Calculated properties

[r2SCAN+rVV10] La2Si2O7 (amorphous), reaction La-O + H2O → La-OH + H-O of one molecule with one La-O bond, at one 2.43 Å bond picked as typical, with the attacked La bonded to 8 O, and the leaving O to 1 Si and 2 La at angles of 108° and 157° to the bond, at the transition state (remark: a learned potential made the glass; other bonds change too): QTAIM charge of the attacked La center = 2.22 e, Bader charge of the leaving oxygen = -1.52 e, QTAIM charge of the molecule's O atom = -1.31 e, Bader charge on the transferred H atom = 0.64 e
[r2SCAN+rVV10] amorphous LaAlO3, reaction La-O + HF → La-F + H-O of one molecule with one La-O bond, at one 2.22 Å bond picked for a low product, with the attacked La bonded to 6 O, and the leaving O to 3 La at angles of 118° and 127° to the bond, in the product (remark: a learned potential made the glass; other bonds change too; the molecule falls apart with no barrier; the attacked bond doesn't fully break): QTAIM charge of the attacked La center = 2.24 e, Bader charge of the leaving oxygen = -1.36 e, QTAIM charge of the molecule's F atom = -0.82 e, Bader charge on the transferred H atom = 0.62 e